First-principles data

Ni2 O6 Pb1 Sn1 [R3, rhombohedral]
functional: r²SCAN
calculated electronic band gap: 0.4 eV